Calculations on the (001) facet of rutile titanium dioxide in #136 (7.4 Å film) with DFT (PBEsol) yield a mean nearest-neighbour distance of 1.866 Å, a geometric slab thickness excluding atomic radii of 5.904 Å and a minimum nearest-neighbour distance of 1.802 Å.